DFT results

Within r2SCAN+rVV10, the (100) surface of Ba4HfAs4 (space group P42/nmc, #137) (outermost layer Ba (out of BaAs), subsurface As (out of BaAs) and Ba2HfAs2) is found to have a Δz of surface Ba (positive away from the slab center) of -0.12 Å.
Within r2SCAN+rVV10, the (0001) surface of WMoS4 (space group P-3m1) (ending in S over W, S, S and Mo, from the bulk band edges) is found to have an E_vac − E_VBM of 5.35 eV.